Simulation summary

Formula  Symmetry  Method  abs. cross section per particle volume (small sphere in water, 400–700 nm) [μm²/μm³]  abs. cross section per particle volume (small sphere in water, 700–1350 nm) [μm²/μm³]
YMgPdIn  F-43m  r²SCAN  22  6.2